Calculated properties

With DFT-r2SCAN, we obtain for Zr3GeN (Cmcm) a G-modulus of 98 GPa and a modulus of elasticity of 245 GPa.
Calculations on Sc5GeTe4 (#87) with r2SCAN+rVV10 yield a V/N of 24 Å³ per atom.
With DFT-r2SCAN, we obtain for Ag2HgO2 (P43212) a maximum directional lattice thermal conductivity at room temperature from the Boltzmann transport equation with r2SCAN of 2.44 W m-1 K-1.
With DFT-r2SCAN, we obtain for LaPt5 (P6/mmm) a magnetization M of 0.0 Bohr magnetons per atom.